Relaxed structures from a DFT study of Ga on As's site near the interface of Al2O3 on cation-terminated In0.5Ga0.5As(001)

They can include metastable forms and reference structures, such as a clean host or a free molecule. Learned potentials proposed many of the starting structures, and made any amorphous part.

A periodic cell (Al116As95Ga57H4In56O196, charge -2), relaxed in HSE06:
524
Lattice="11.849 11.7451 0 -11.849 11.7451 0 0.4268 0.5867 31.418" pbc="T T T"
In -5.328 5.672 0.043
Ga -2.855 14.769 0.035
In -5.322 17.355 0.019
Ga -2.766 3.135 0.081
O -3.963 10.599 0.124
O 7.879 10.583 0.142
In -11.315 11.841 0.097
In 0.48 11.83 0.117
Ga 2.684 15.041 0.247
Ga 2.687 3.368 0.264
In -0.451 6.64 0.283
In -0.467 18.356 0.301
In -5.7 11.999 0.373
In 6.143 11.786 0.474
Ga -2.865 9.316 0.847
Ga -8.906 9.155 0.866
Ga 2.927 9.159 0.864
Ga 8.967 9.258 0.866
As 4.376 4.79 1.54
As 4.401 16.501 1.528
As -1.615 16.461 1.645
As -1.586 4.713 1.658
As 7.658 13.544 1.664
Ga -4.185 13.593 1.672
As -4.3 7.483 1.77
As 1.537 7.475 1.84
As -10.118 13.415 1.835
As 1.687 13.429 1.849
As -4.303 19.188 1.773
As 1.556 19.202 1.81
As -7.391 10.641 1.937
As -1.282 10.783 1.929
As 10.568 10.761 1.886
As 4.44 10.622 2.033
In -5.866 14.988 2.998
In 0.076 3.216 3.101
In 0.018 14.993 3.112
In 5.941 15.019 3.074
Ga 3.107 6.096 3.194
Ga 9.046 12.101 3.233
Ga -2.891 12.174 3.183
Ga 3.108 17.844 3.206
Ga -2.947 6.083 3.255
In 6.022 8.946 3.289
In -5.849 9.024 3.265
In 0.094 9.121 3.317
Ga -2.924 17.799 3.274
In 0.12 20.846 3.314
Ga -8.77 12.061 3.388
Ga 3.012 12.101 3.409
As 1.7 4.629 4.64
As -4.176 10.522 4.644
As 7.652 10.533 4.639
As 1.699 16.372 4.638
As -1.512 1.847 4.713
As -4.311 4.625 4.701
As -7.481 7.614 4.729
As -1.533 7.582 4.694
As -7.369 13.585 4.706
As -1.512 13.576 4.73
As 4.481 13.557 4.726
As -4.329 16.384 4.718
As -1.526 19.339 4.695
As 4.354 7.599 4.752
As -10.141 10.547 4.794
As 1.698 10.546 4.812
In 0.115 6.126 6.107
In -5.792 12.01 6.084
In 6.055 11.997 6.126
In 0.119 17.877 6.113
In 0.069 0.313 6.151
Ga -2.903 3.229 6.193
Ga 3.058 3.204 6.164
In -5.857 6.149 6.158
In 6.014 6.148 6.179
Ga -8.796 9.086 6.235
Ga -2.895 9.071 6.156
Ga 3.051 9.088 6.242
Ga 8.988 9.083 6.157
In 0.06 12.079 6.162
Ga -2.898 14.99 6.175
Ga 3.052 14.975 6.172
As 1.677 1.753 7.645
As -1.501 4.696 7.628
As 4.403 4.688 7.645
As -4.254 7.608 7.642
As 7.601 7.645 7.645
As -7.397 10.582 7.632
As -1.519 10.558 7.617
As 10.335 10.571 7.627
As -4.24 13.472 7.636
As 1.696 13.499 7.649
As -1.497 16.45 7.629
As 1.665 7.596 7.652
As 4.448 10.574 7.653
As 7.608 13.469 7.653
As 4.411 16.436 7.65
As 1.672 19.343 7.653
In 0.075 3.213 9.102
Ga 3.047 6.14 9.104
Ga -2.868 6.156 9.092
In -5.843 9.09 9.102
In 0.059 9.088 9.082
In 6.013 9.095 9.124
Ga -8.793 12.026 9.089
Ga -2.874 12.013 9.097
Ga 3.06 12.034 9.104
Ga 8.982 12.013 9.117
In -5.836 14.955 9.079
In 0.081 14.966 9.094
In 6.011 14.96 9.096
Ga -2.858 17.917 9.083
Ga 3.048 17.892 9.11
In 0.066 20.832 9.084
As 1.661 10.556 10.549
As -4.231 16.444 10.549
As -4.231 4.692 10.566
As 1.659 4.704 10.573
As -1.504 7.606 10.584
As 4.423 7.593 10.579
As -4.235 10.538 10.578
As 7.617 10.547 10.596
As -10.187 10.557 10.55
As -7.435 13.505 10.567
As -1.499 13.481 10.577
As 4.42 13.505 10.583
As 10.348 13.483 10.594
As 1.664 16.45 10.576
As 4.427 19.341 10.58
As -1.501 19.359 10.588
Ga -2.86 3.239 12.028
Ga 3.034 3.237 12.002
Ga -2.888 9.051 12.038
Ga 3.006 9.055 11.978
Ga 8.967 9.054 12.046
In -5.802 12.058 12.012
In 6.051 12.063 12.031
Ga -2.858 14.987 12.009
Ga 3.035 14.987 12.01
Ga 3.007 20.8 11.978
In -5.801 6.157 12.066
In 0.092 6.16 12.08
In 6.05 6.153 12.06
In 0.088 12.012 12.059
In 11.941 12.008 12.066
In 0.095 17.907 12.079
As -7.449 10.527 13.364
As 4.399 10.526 13.366
As 1.656 1.822 13.492
As 4.42 4.674 13.489
As -1.53 10.507 13.5
As 10.322 10.508 13.51
As -4.223 13.562 13.487
As 1.655 13.566 13.489
As 7.628 13.563 13.506
As -1.486 16.409 13.544
As 4.422 16.421 13.495
As -1.485 4.665 13.552
As -4.197 7.589 13.585
As 1.667 7.653 13.558
As -4.197 19.334 13.584
As 1.668 19.398 13.56
Ga -8.772 12.027 14.768
Ga 3.076 12.028 14.768
Ga 3.057 6.131 14.943
In 5.988 9.149 14.884
In -5.862 9.15 14.883
Ga 8.991 12.05 14.908
Ga -2.862 12.051 14.895
Ga 3.058 17.878 14.946
In -5.873 14.955 14.992
In 5.975 14.959 15.003
In 0.087 3.236 15.09
Ga -2.825 6.079 15.078
In -0.038 9.012 15.053
In 0.087 14.982 15.085
Ga -2.824 17.822 15.074
In -0.035 20.756 15.057
As -10.251 10.717 16.227
As 1.596 10.716 16.224
As -4.401 10.774 16.309
As 7.449 10.77 16.314
As -7.33 13.239 16.336
As 4.52 13.237 16.338
As 4.507 7.582 16.381
As 4.507 19.329 16.383
As 1.764 4.715 16.496
As -1.477 13.363 16.485
As 10.374 13.363 16.495
As -4.21 16.298 16.529
As 7.641 16.3 16.537
As 1.764 16.458 16.495
As -1.451 7.458 16.681
As -1.451 19.2 16.68
Ga 2.902 9.066 17.412
Ga 2.902 20.811 17.415
Ga -3.09 9.121 17.494
Ga 8.761 9.117 17.498
Ga -8.771 14.667 17.638
Ga 3.081 14.667 17.639
In -5.435 6.459 17.801
In 6.415 6.457 17.797
In 0.416 0.518 18.014
In 0.414 12.267 18.007
Ga -2.977 14.583 18.005
Ga 8.872 14.583 18.014
O 1.541 8.01 18.165
O 1.54 19.752 18.166
In 0.498 6.203 18.308
In 6.099 12.15 18.282
In -5.752 12.152 18.279
In 0.496 17.946 18.304
O -4.462 8.17 18.392
O 7.389 8.166 18.395
O 1.629 2.136 18.594
O 1.631 13.88 18.591
O -3.991 13.25 18.924
O 7.858 13.248 18.933
H -2.214 3.725 19.038
O -7.503 15.087 18.953
O 4.35 15.086 18.954
H -2.211 15.471 19.027
O -9.005 10.023 19.096
O 2.846 10.026 19.093
O -3.077 10.167 19.115
O 8.773 10.164 19.121
O 3.386 6.022 19.521
O 3.394 17.77 19.523
Al 1.386 8.998 19.595
O -7.485 12.455 19.598
O 4.369 12.454 19.602
Al 1.386 20.736 19.599
O -6.094 10.264 19.676
O 5.757 10.261 19.679
O 0.736 4.633 19.768
Al 4.596 4.844 19.799
Al -4.605 9.305 19.758
Al 7.245 9.302 19.761
O -0.307 9.353 19.85
O 0.742 16.379 19.764
Al 4.6 16.588 19.801
O -5.767 17.585 19.786
O 6.088 17.582 19.79
O -0.18 11.779 19.927
O 11.665 11.781 19.933
O -0.305 21.099 19.856
Al 1.177 2.97 20.079
Al -1.631 10.645 20.123
Al 10.218 10.643 20.129
Al -7.778 10.798 20.147
Al 4.073 10.797 20.147
Al 1.18 14.714 20.077
O -0.038 6.964 20.463
O -0.032 18.711 20.466
Al -7.442 14.001 20.579
Al 4.409 14 20.582
Al -3.804 13.229 20.745
O -0.353 2.508 20.83
Al 8.043 13.227 20.754
O -0.351 14.254 20.825
O 2.299 8.326 20.95
O -5.543 13.961 20.893
O 6.308 13.962 20.903
Al 3.121 6.815 21.002
Al 3.127 18.559 21.006
O 2.303 20.069 20.954
O 2.628 2.94 21.093
O -2.244 12.238 21.103
O 9.603 12.237 21.114
O 2.631 14.684 21.091
O -4.626 8.212 21.189
O 7.224 8.21 21.193
Al 0.485 17.266 21.248
Al 0.477 5.521 21.251
Al -0.807 8.346 21.335
Al -0.804 20.091 21.341
Al -5.619 6.714 21.36
Al 6.226 6.714 21.357
O -2.229 9.534 21.394
O -7.066 15.772 21.381
O 4.783 15.771 21.384
O -2.227 21.277 21.401
O -3.245 14.845 21.496
O 8.602 14.844 21.506
Al -0.391 12.59 21.616
Al 11.455 12.591 21.623
O -8.625 10.629 21.797
O 3.224 10.628 21.796
O -4.467 11.936 21.908
O 7.381 11.937 21.921
Al -1.52 15.032 21.949
Al -5.105 15.434 21.91
Al 6.746 15.436 21.918
Al -1.521 3.288 21.954
O 2.143 5.666 21.992
O 4.58 6.928 21.98
O 2.148 17.408 21.992
O 4.585 18.671 21.985
O -0.868 4.916 22.239
O -7.506 12.944 22.166
O 4.344 12.944 22.171
O -0.859 16.659 22.234
O -4.886 17.185 22.348
Al 3.093 4.088 22.44
O -10.569 12.675 22.382
O 1.282 12.676 22.377
Al 3.098 15.832 22.438
O 6.959 17.186 22.359
O -1.918 7.394 22.462
Al -3.32 8.55 22.483
O 0.376 9.043 22.521
Al 2.19 9.256 22.467
O -1.915 19.137 22.467
Al -3.318 20.293 22.488
O 0.378 20.788 22.528
Al 2.195 21 22.471
Al -5.826 12.835 22.604
Al 6.022 12.836 22.614
Al -2.827 11.49 22.79
Al 9.021 11.49 22.8
Al -8.944 12.119 22.813
Al 2.905 12.116 22.813
O -0.941 11.427 22.988
O 10.907 11.428 23
O -0.81 2.323 23.261
O -0.807 14.071 23.257
O -5.283 14.432 23.348
O 6.564 14.435 23.358
Al -1.553 6.04 23.501
Al -1.538 17.78 23.497
O 1.63 3.749 23.605
O 2.916 8.104 23.623
O -3.263 9.961 23.645
O 1.639 15.491 23.604
O 2.924 19.848 23.626
O 4.183 4.76 23.696
O 8.587 9.958 23.652
O 4.189 16.499 23.699
Al 1.065 2.062 23.789
Al 3.831 6.562 23.806
O -4.206 7.688 23.82
Al -0.009 10.22 23.805
Al 1.063 13.807 23.782
Al 3.844 18.307 23.814
O -4.209 19.43 23.825
Al -0.005 21.966 23.812
O -2.958 12.891 23.939
O 8.888 12.894 23.951
Al -4.54 17.73 24.037
Al -4.567 5.997 24.054
O 1.822 10.327 24.057
O 1.827 22.073 24.061
O -2.881 5.184 24.247
O -2.869 16.921 24.235
O -0.074 6.361 24.44
O -5.635 12.196 24.358
O 6.218 12.2 24.375
O -9.023 13.038 24.351
O 2.83 13.025 24.354
O -0.064 18.102 24.441
Al -4.465 13.503 24.579
Al 7.383 13.509 24.59
Al 1.204 5.111 24.723
O 5.307 6.82 24.725
Al 1.218 16.854 24.725
O 5.327 18.568 24.721
Al -1.514 13.436 24.922
Al 10.337 13.437 24.925
Al -3.643 8.943 25.079
Al 8.21 8.94 25.087
Al 2.427 8.973 25.087
Al 2.436 20.718 25.089
O 0.267 1.451 25.232
O 2.646 5.95 25.235
O -0.798 9.559 25.223
O 0.27 13.19 25.223
Al -6.786 16.412 25.244
Al 5.062 16.375 25.244
O -5.028 16.536 25.235
O 6.817 16.523 25.242
O 2.66 17.694 25.239
O -0.791 21.308 25.234
O -5.463 9.547 25.378
O 6.388 9.548 25.383
O -2.342 7.566 25.542
O -2.336 19.314 25.54
Al -3.291 4.149 25.723
Al -0.423 7.772 25.706
Al -3.284 15.893 25.717
Al -0.413 19.516 25.707
O -1.58 3.371 25.8
Al -5.733 11.229 25.848
O -1.57 15.118 25.798
Al -6.416 8.165 25.899
Al 5.425 8.166 25.886
Al 6.126 11.228 25.862
Al -8.126 13.222 25.88
Al 3.729 13.197 25.881
O -3.962 14.266 26.016
O 7.878 14.262 26.038
O -7.206 14.789 25.961
O 4.652 14.76 25.962
O 1.27 8.318 26.206
O 3.753 8.754 26.203
O 1.277 20.059 26.202
O 3.759 20.497 26.205
O 1.057 4.311 26.303
O -2.07 12.255 26.287
O 9.78 12.254 26.296
O 1.073 16.046 26.299
O -7.24 11.82 26.519
O 4.619 11.804 26.53
O -3.226 9.705 26.664
O 8.623 9.709 26.673
Al -1.538 10.514 26.684
Al 10.318 10.513 26.696
Al 0.769 1.052 26.837
Al 0.778 12.783 26.823
O 4.535 5.379 26.889
O 4.548 17.096 26.886
Al 2.637 5.113 27.012
O 0.283 11.167 27.043
Al 2.644 16.847 27.021
Al -0.397 3.67 27.104
O -0.69 6.572 27.056
Al -2.455 6.665 27.054
O -5.243 7.452 27.062
O 6.584 7.487 27.08
O -9.429 13.242 27.111
O 2.429 13.218 27.114
Al -0.382 15.403 27.1
O -0.683 18.323 27.059
Al -2.446 18.415 27.052
O 0.282 22.925 27.062
O -4.867 12.068 27.179
O 6.99 12.055 27.214
O -3.132 16.826 27.235
O -3.126 5.066 27.256
Al -3.368 13.06 27.39
Al 8.489 13.053 27.393
Al 2.632 8.097 27.591
Al 2.632 19.835 27.589
Al -6.989 15.426 27.734
Al 4.871 15.404 27.735
O -0.272 2.066 27.871
O -0.258 13.796 27.856
O 1.938 6.461 27.972
Al -4.198 8.855 28.01
Al 7.648 8.861 28.023
O 1.94 18.198 27.972
Al 5.604 6.357 28.13
Al 5.617 18.08 28.118
O 3.113 3.819 28.195
O -1.001 9.453 28.185
O 3.126 15.546 28.198
O -0.998 21.211 28.203
Al -6.408 12.124 28.336
O 4.185 7.574 28.406
O -5.791 9.672 28.373
O 6.067 9.723 28.428
Al 5.454 12.099 28.361
O -2.966 19.243 28.448
O 4.192 19.289 28.388
Al 0.281 6.215 28.455
O -2.969 7.484 28.458
O -6.926 13.85 28.457
O 4.937 13.83 28.46
O 8.706 14.446 28.52
O -3.191 14.461 28.502
O -5.61 16.398 28.47
O 6.256 16.374 28.476
Al 0.283 17.954 28.462
Al 0.41 10.383 28.586
Al 0.411 22.145 28.607
O -0.068 4.5 28.69
O 2.002 9.519 28.678
Al -3.869 16.026 28.713
Al 7.993 15.998 28.73
O -0.051 16.235 28.679
O 2.002 21.266 28.671
O -2.565 12.114 28.85
Al -8.751 13.702 28.753
Al 3.111 13.681 28.754
O 9.283 12.105 28.862
O -8.123 11.904 29.119
O 3.751 11.886 29.129
Al -1.14 13.067 29.253
Al 10.679 13.098 29.263
Al -1.849 8.5 29.446
Al -6.634 8.56 29.408
Al 5.217 8.576 29.429
O -3.386 9.547 29.463
O 8.464 9.542 29.485
Al -1.839 20.236 29.45
O -5.65 7.113 29.744
O 6.201 7.132 29.748
O -0.387 7.207 29.679
O -0.006 11.709 29.717
O -0.385 18.949 29.683
O -0.023 23.486 29.733
Al -8.786 10.472 29.757
Al 3.051 10.475 29.767
Al -3.743 11.194 29.8
Al 8.111 11.19 29.8
O -5.33 11.974 29.783
O 6.545 12.034 29.844
O 1.728 2.126 29.902
O 1.759 13.847 29.911
Al 0.66 3.537 30.033
Al 0.671 15.253 30.02
O -3.536 4.77 30.446
O -3.515 16.594 30.384
O -0.891 14.378 30.51
O -0.947 2.676 30.553
O -7.648 9.364 30.564
O 4.201 9.38 30.587
H -7.726 15.033 30.683
H 4.169 14.977 30.708
O 1.494 4.65 31.078
O 1.526 16.367 31.055
O -1.416 8.811 31.17
O -9.678 10.762 31.238
O -1.409 20.558 31.172
O 2.181 10.786 31.253
